Simulation summary

Compound, Symmetry, Case, Theory, Remark, Surface energy [J/m2]
RbAgHgSe2, "C2/m, No. 12", "(010) surface plane, 8.8 Å thin film", r²SCAN+D4, doubtful: it includes the strain energy of another functional's geometry, 0.3
NbPt6Ni2, "C2/m, No. 12", "(100) surface plane, 16.5 Å thin film", DFT-PBEsol, -, 2.1
RbMgAgTe2, "I-4m2, No. 119", "(100) surface plane, 6.7 Å thin film", DFT (r2SCAN), -, 0.5
Ag2Cu7, "Immm, No. 71", "(001) surface plane, 12.5 Å thin film", GAM, doubtful: it includes the strain energy of another functional's geometry, 0.7
Ir3RhCo4, R3m, "(11-20) surface, 6.6 Å film", DFT (LDA), doubtful: it includes the strain energy of another functional's geometry, 3.4
ScHfSn, P4/nmm, "(100) surface, 12.5 Å film", DFT (r2SCAN), -, 1.7
La4Pd2Sn5, "C2/m, No. 12", "(110) surface plane, 4.3 Å thin film", DFT (r2SCAN), -, 1.0
Pb3Sn2SeTe4, "Imm2, No. 44", "(010) surface plane, 12.6 Å thin film", DFT (r2SCAN), -, 0.2
Rb2NiS2, Immm, "(010) surface, 10.7 Å film", PET-OMat-S (machine-learned potential), -, 0.5
Zr2InAl, P4/mmm, "(110) surface, 4.3 Å film", DFT (LDA), doubtful: it includes the strain energy of another functional's geometry, 1.7
Pt2AuZn7, "P3m1, No. 156", "(11-20) surface plane, 4.3 Å thin film", DFT-PBEsol, -, 1.0
Ti2Te3, "C2/m, No. 12", "(100) surface plane, 18.0 Å thin film", PET-OMat-S (machine-learned potential), -, 0.1